Task: estimate the rMGGAC result for CaO2 [I4/mmm].
Answer: computed band gap 3.90 eV